TiTaZrSi6 (space group #3); PET-OMAD-S (machine-learned potential); atomic volume: 14.8 Å^3/atom